DFT results

We ran r²SCAN-D4//ωB97X-D3(BJ) on the gas-phase dissociative electron attachment e⁻ + c-C4H2F4 → C4HF4 (SMILES FC1(F)[C]=CC1(F)F) + H⁻ (parent molecule: 3,3,4,4-tetrafluorocyclobutene) (remark: not checked against measurements) and found that its thermochemical threshold energy at 0 K is 4.07 eV.
We ran r²SCAN on r²SCAN+rVV10 geometries on a B atom (bonded to 4 H and B; one of 2 alike) of intact adsorbed B2H6 on bare m-HfO2(-111) surface (θ = 0.76 nm⁻²) (remark: at best metastable, as a reacted form is lower) and found that its Bader charge of B (ground state) is 1.81 e, its Bader charge of B (with the core hole, counting its charge) is -0.09 e, its adsorbate's gain of Bader electrons with the core hole (which overstates the charge transfer) is 0.17 and its range of the initial-state B 1s shifts over the like atoms (highest less lowest) is 0.09 eV.
When the reaction H* + H* → H2(g) (recombinative desorption) at two neighbouring top atoms (Al-H and Ga-H) on H-covered GaN(0001) (H on three top atoms in four, 1.05 nm² cell) is calculated with r²SCAN+rVV10, the zero-point correction to the activation barrier is -0.03 eV and the zero-point correction to the reaction energy (to the separated products) is -0.14 eV.
We ran transition-state theory on HSE06-D3(BJ)//r²SCAN+rVV10 on benzaldehyde adsorbed on a-Si3N4 with 4.3 NH2/nm² and 4.3 NH/nm² (1.16 nm² slab cell, gas phase at 10 Pa) (remark: not checked against measurements; one patch of a glass that a learned potential made; the slab has a lower form) and found that its log10 of the equilibrium fractional coverage by the intact molecule, ignoring reactions (250 °C) is -5.4.
We ran RPBE on migration of the Nb_Co–Vac_Co pair in alpha-Co (path: the lowest for long-range travel) and found that its migration barrier is 1.03 eV.
We ran HSE06 on r²SCAN geometries on Zn on Cd's site at the I2 stacking fault on (0001) in cadmium sulfide (CdS) (P63mc) (in the q = 0 charge state) (remark: not checked against measurements) and found that its segregation energy (on the site nearest the fault plane, negative if bound) is 0.000 eV and its segregation energy (on the lowest site near the fault, negative if bound) is -0.004 eV.
We ran HSE06 on r²SCAN geometries on an O atom (bonded to 2 In and 2 Zn; 2.57 Å from the defect) at an O vacancy holding one H (charge -1; as H on metal; the missing O was bonded to 1 In, 1 Ga and 2 Zn; nearest metals In at 1.8 Å, Zn at 2.0 Å, Zn at 2.3 Å, Ga at 2.7 Å and Ga at 3.5 Å) in amorphous In-Ga-Zn-O (In:Ga:Zn = 2:1:1) (remark: such values missed their lab check; a learned potential made the glass; it may ionize in a larger cell; metals trap two of the electrons, and in HSE06 such forms are almost never as stable as charge +1) and found that its quadrupole coupling C_Q of ¹⁷O is 2.23 MHz.
When loss of one I atom from adsorbed SiI4 to the surface, forming SiI3* and I*, on Si-terminated NiSi2(111) is calculated with harmonic transition-state theory on rev-vdW-DF2 (remark: this method missed its lab check on barriers), the log10 of the backward rate constant in s⁻¹ (300 °C, per site at unit coverages) is 2.1 and the log10 of the reaction probability per collision from the gas (300 °C) is 0.0.
When an interstitial Rb atom in amorphous hydrogenated silicon carbonitride, a-SiCN:H, containing 39 at.% H (EF − E_VBM = Eg/2) is calculated with r²SCAN+rVV10 on r²SCAN geometries (remark: not checked against measurements; the glass is a bond-switching model), the most stable charge state is 1 e.
We ran B2GP-PLYP-D3(BJ)//ωB97X-D3(BJ) on the dissociative attachment process e + TaCl5(NH3) → Cl + TaCl4(NH3)⁻ in the gas phase (remark: not checked against measurements) and found that its thermochemical threshold energy at 0 K is 2.39 eV.
We ran rev-vdW-DF2 on an ordered monolayer of the alkyne C14H26 (R-C≡CH → RCC* + ½ H2, R = dodecyl) on pristine (100) facet of Cu (remark: this kind of calculation missed its lab check) and found that its packing density with the lowest energy per molecule (out of 3.94, 4.51 and 5.26) is 3.94 molecules/nm².
When the aqueous cleavage of the Si-N bond of Si(NH2)2F-NHSiH3 (a cluster model of silicon nitride) by HF2⁻ (1 further explicit water, etchant at 1 mol/L, associative path) is calculated with ωB97M-V/C-PCM//B3LYP-D4 (remark: this method missed its lab check; with so few waters the separated reactants lie too high, so the etchant seems too reactive), the Gibbs energy of the reactant complex relative to the separated reactants (25 °C) is 27.6 kJ/mol, the Gibbs energy of the first transition state relative to the separated reactants (Si-F forms and H transfer, 25 °C) is 44.8 kJ/mol, the Gibbs energy of the first intermediate relative to the separated reactants (adduct, 25 °C) is 17.0 kJ/mol, the Gibbs energy of the second intermediate relative to the separated reactants (adduct, 25 °C) is -6.8 kJ/mol, the Gibbs energy of the third transition state relative to the separated reactants (Si-F forms, 25 °C) is 34.5 kJ/mol and the Gibbs energy of the third intermediate relative to the separated reactants (adduct, 25 °C) is -13.1 kJ/mol.
We ran HISS on a substitutional Hg impurity at the Si site (Hg_Si) in zinc-blende SiGe (ordered compound, not a random alloy, M_tot(q = -1) = 1 μB, M_tot(q = -2) = 0 μB) (remark: such values missed their lab check) and found that its vertical emission energy if radiative (electron capture at charge -1) is 0.41 eV, its vertical photoionization energy (electron release from charge -2) is 0.73 eV, its vertical emission energy if radiative (hole capture at charge -2) is 0.62 eV and its vertical photoionization energy (hole release from charge -1) is 0.94 eV.
When the band of the bend of CH bonded to C and Si (the higher in wavenumber of 2 such; one mode per cell) at the reacting site after the step C2H2(g) → C2H2* (at the two atoms of one dimer (bare Si and bare Si)) on otherwise H-covered 3C-SiC(001)-2×1 (simulation cell of 1.5 nm²) is calculated with rev-vdW-DF2 (remark: not checked against measurements; the product may have lower forms), the infrared intensity (per cell, field normal to the surface) is 0.0 km/mol.
We ran HSE06-D3(BJ) on r²SCAN+rVV10 geometries on monolayer PtS2 on a polar monolayer of α-In2Se3 (2×2 on √3×√3 cells, rotated by 30°, the polar layer strained to fit, the polar layer's dipole away from PtS2, which lies on its sixfold side) (remark: not checked against measurements) and found that its electrostatic potential step (vacuum above minus below) is -1.379 V.
We ran transition-state theory on rev-vdW-DF2//r²SCAN+rVV10 on the reaction HfCp2Cl2 → C10H9Cl2Hf* + H* (by C-H scission; HfCp2Cl2 = dichlorobis(cyclopentadienyl)hafnium) at a full inhibitor layer of acetic acid (bound by AcOH → C2H3O2* + ½ H2; 7.6 per nm²), less one molecule per cell, on clean (0001) surface of ruthenium (1.57 nm² slab cell, gas phase at 10 Pa) (remark: not checked against measurements; assumes that the H is carried off; with estimated vibrations) and found that its log10 of the net rate per site in s⁻¹, ignoring competing reactions (150 °C) is -27.1, its log10 of the net rate per site in s⁻¹, ignoring competing reactions (250 °C) is -22.3 and its log10 of the net rate per site in s⁻¹, ignoring competing reactions (350 °C) is -19.0.